{"compound": "IrAgZn6", "space_group": "Pmm2", "method": "DFT (r2SCAN)", "color coordinate L*": 80, "CIELAB a*": 0.00, "CIE b*": 7, "chroma (C*ab)": 7}
{"compound": "Li2FeSnO4", "space_group": "C2/c", "method": "r2SCAN+U", "spacing between the uppermost valence band and the next one of like spin [eV]": 0.00}
{"compound": "C12H11CuIN3O", "space_group": "P-1", "method": "r2SCAN+rVV10", "rate of change of the band gap with pressure [meV/GPa]": -113, "calculated bandgap volume deformation potential αV [eV]": 1.14, "calculated aV (lowest direct gap) [eV]": 1.12, "bulk modulus [GPa]": 10.1}
{"compound": "Heusler Ni2MnGe", "space_group": "Fm-3m", "method": "DFT (r2SCAN)", "m(Ni) [μ_B]": 0.31, "m(Mn) [μ_B]": 3.68}